1. Ni7IrPt4 [P-3m1]: r2SCAN meta-GGA states at the Fermi level 0.74 per eV per atom
2. Ba₂In₂Sb₃ [C2/m]: r2SCAN+rVV10 states at the Fermi level 0.17 per eV per atom